First-principles data

When O transfer from adsorbed cyclo[CH(O)CH2CH2CHCHCH2CH2CH] to the Ir(100) surface to form adsorbed cod (cod: 1,5-cyclooctadiene) is calculated with harmonic transition-state theory on optB88-vdW//rev-vdW-DF2 (remark: the same calculation in rev-vdW-DF2 missed its lab check on barriers), the log10(kf/s⁻¹) at 200 °C is 6.9, the log10(kf/s⁻¹) at 300 °C is 8.0, the log10(kf/s⁻¹) at 400 °C is 8.8 and the log₁₀(k_−1/s⁻¹), reverse step, per site with θ = 1 for each reacting adsorbate, T = 300 °C is 1.8.

We ran PBEsol on (Sc, V) co-doped monoclinic ZrO2 (P21/c) with 6.25% Sc and 6.25% V on the cation sites (unstressed, disorder represented by a single Zr28Sc2V2O64 quasirandom cell) (remark: not checked against measurements) and found that its E − E_Pca2_1 is -45.9 meV per formula unit.

When an In atom (bonded to 6 O; 2.70 Å from the defect) at interstitial H (charge +1; as a hydroxyl; nearest metals Zn at 2.4 Å, Ga at 2.4 Å, Zn at 2.6 Å, In at 2.7 Å and Ga at 2.8 Å) in amorphous phase of In-Ga-Zn-O with 1:1:4 cation stoichiometry is calculated with HSE06 on r2SCAN geometries (remark: such values missed their lab check, which had only other elements; a learned potential made the glass; includes a lasting rearrangement of the glass), the ¹¹⁵In quadrupole coupling C_Q (eQV_zz/h) is -231 MHz.

When hydrogen at an interstitial site neighboring aluminum-site hafnium in α-Al2O3 [R-3c, rhombohedral] (charge -1, spin 1/2, about C1 symmetry, nucleus: Hf with 1 H at 1.76 Å and 6 O at 2.07 to 2.21 Å, part of the defect and with the most spin) is calculated with DD-PBE0 on HSE06 geometries, the ∫(ρ↑ − ρ↓) dV over the atom's Voronoi cell is 0.593 electrons.

When Sn on La's site in hexagonal La2O3 [P-3m1] (charge 0, spin 1/2, about C3v symmetry, nucleus: La with 7 O at 2.38 to 2.76 Å, 5.33 Å from the atom with the most spin, mean of 3 alike) is calculated with r2SCAN on HSE06 geometries (remark: this charge is never the stable one; the isotropic part lacks core polarization), the ¹³⁹La isotropic hyperfine coupling constant is 8.57 MHz and the lanthanum-139 axial hyperfine parameter b (with A∥ = a + 2b) is 0.19 MHz.

When WF6 on silicon-terminated tetragonal WSi2(112) with a pre-existing N(CH3)2 coverage of 3.2 per nm² (1.24 nm² of surface per periodic cell) is calculated with rev-vdW-DF2, the minimum adsorbate–surface F–Si distance is 1.77 angstrom and the largest W-F bond length inside the adsorbate is 2.21 angstrom.

We ran DD-PBE0 on HSE06 geometries on yttrium-site cobalt in C-type Y2O3 (charge -2, spin 1, on the Y site with 6 O at a mean 2.28 Å, about C1 symmetry, nucleus: Y with 6 O at 2.23 to 2.34 Å, 3.28 Å from the atom with the most spin) (remark: hardly checked against measurements for such a metal; the isotropic part lacks core polarization) and found that its A_iso(⁸⁹Y) is 4.99 MHz and its axial component b of the ⁸⁹Y hyperfine tensor (where A∥ = a + 2b) is 0.27 MHz.

When a shorted capacitor of polar (Pca21) Hf0.5Zr0.5O2 (001) between Al(111) electrodes (8 cation planes thick, ordered alloy, fcc Al strained to fit the film, abrupt single-domain model, polarization counted from cubic fluorite) is calculated with PBEsol on r2SCAN+rVV10 geometries (remark: not checked against measurements; the electrode is strained by up to 6.9%), the out-of-plane electric field Ez inside the film (negative if antiparallel to P) is 1.0 MV/cm.

When Br on Sb's site in AlSb [F-43m] is calculated with HSE06, the nearest-neighbour distance dNN of Br (neighbour: Al), charge +2 is 2.73 angstrom, the displacement of Br from the lattice site in charge state +2 is 0.21 angstrom, the nearest-neighbour distance dNN of Br (neighbour: Al), charge 0 is 2.53 angstrom and the displacement of Br from the lattice site in charge state 0 is 1.01 angstrom.

We ran PBE0-D3(BJ)//ωB97X-D3(BJ) on the reactant complex of the gas-phase ligand exchange SiF4 + Si(CH3)3(N(CH3)2) → SiF3N(CH3)2 + SiF(CH3)3 (singlet state) (remark: not checked against measurements) and found that its H_rel (298 K, separated reactants as zero) is -27.0 kJ mol⁻¹.

We ran LDA on polar orthorhombic (Pca21) Hf0.5Zr0.5O2 with Ce on 6.25% of the cation sites ((001) film at +3% biaxial strain, one quasi-random Hf15Zr15Ce2O64 cell, uniform polarization reversal with oxygen crossing the cation planes, through Pbcm) (remark: the same calculation in r2SCAN+rVV10 missed its lab check; real films switch at far lower fields) and found that its intrinsic switching field from the maximum slope of the energy path, forward is 13.9 MV/cm and its ideal coercive field from the steepest point of the switching energy profile, backward is 13.9 MV/cm.

We ran r2SCAN on an O atom (bonded to 3 In and 1 Ga; 2.79 Å from the defect) at an O vacancy with one H 2.6 Å away (charge -1; as H on metal; the missing O was bonded to 3 In; the metals nearest to the vacant site are In at 1.9 Å, In at 2.2 Å, In at 2.3 Å, In at 2.9 Å and Zn at 3.2 Å) in amorphous phase of In-Ga-Zn-O with 10:1:1 cation stoichiometry (remark: not checked against measurements; a learned potential made the glass; it may ionize in a larger cell; metals trap two of the electrons, and in HSE06 such forms are almost never as stable as charge +1; without the cell's charged background, about 0.2 eV higher per unit of positive charge; with the core hole its sign may differ) and found that its O 1s XPS binding energy shift (initial-state approximation) referenced to the mean of all O sites in the defect-free film is -0.06 eV and its initial-state O 1s core-level binding energy shift relative to the same atom in the defect-free structure is -0.23 eV.